SrTb2S4 (Pnma): theory against experiment

Density: calculated: r²SCAN 5.11 g/cm³; r2SCAN+rVV10 5.19 g/cm³ | experiment: 5.16 g/cm³ (CaFe2O4 type, X-ray density)